{"compound": "Rh2Cs3H9", "space_group": "P6_3/mmc", "method": "r2SCAN", "electron density of states mass [m_e]": 5.0, "effective density of conduction states at 300 K [per cm³]": 2.8e+20, "distance to the next conduction band [eV]": 0.16, "hole mass [m_e]": 21, "hole density of states mass [m_e]": 10, "effective density of valence states at 300 K [per cm³]": 8.4e+20}